formula; system; functional; remark; mean initial-state C 1s binding-energy shift (relative to the mean line inside the 4H-SiC) [eV]; lowest initial-state C 1s binding-energy shift (relative to the mean line inside the 4H-SiC) [eV]; highest initial-state C 1s binding-energy shift (relative to the mean line inside the 4H-SiC) [eV]
SiO2/4H-SiC(11-20); model's 73 C atoms bonded to four Si in the 4H-SiC in a stack; PBEsol on HSE06 geometries; "atoms' shifts narrowly missed their lab check; one small model of the interface"; -0.02; -0.41; 0.47
Al2O3/4H-SiC(0001); model's 6 C atoms bonded to three Si and one O in the 4H-SiC in a stack; PBEsol on HSE06 geometries; "atoms' shifts narrowly missed their lab check; one small model of the interface"; 1.43; 1.28; 1.78